DFT results

- gaseous BeCl2⁻, doublet, anion of: beryllium dichloride: ωB97X-D3(BJ) central atom–ligand distance d(Be–Cl) 1.940 Å, ∠Cl–Be–Cl 121 °